B2 RuTi (Pm-3m, No. 221), zinc at the ruthenium position (ZnRu), 1 of 16 replaced by vdW-DF3-opt1 → mean density of states in a window of roughly ±0.4 eV centred on EF 0.373 states/eV per atom